Formula; System; Theory; Shortest bond from adsorbate C to surface Mo [Å]
SiPh(OMe)3 adsorbed on bare Mo(110); molecularly adsorbed at 0.65 per nm²; rev-vdW-DF2; 2.19